## COH(a) → CO(a) + H(a) on the Ir(211) facet
rev-vdW-DF2 results
O-H bond length in the transition state (breaking bond): 1.22 Å
TS imaginary mode frequency with a frozen slab (absolute value): 1352 cm^-1
transition-state net Bader charge of the adsorbate: -0.16 e
zero-point vibrational energy correction to the forward reaction barrier: -0.20 eV

## CHOH(a) → HCO(a) + H(a) on the Cu(111) facet
rev-vdW-DF2 results
O-H bond length in the transition state (breaking bond): 1.41 Å
TS imaginary mode frequency with a frozen slab (absolute value): 1250 cm^-1
transition-state net Bader charge of the adsorbate: -0.22 e
zero-point vibrational energy correction to the forward reaction barrier: -0.19 eV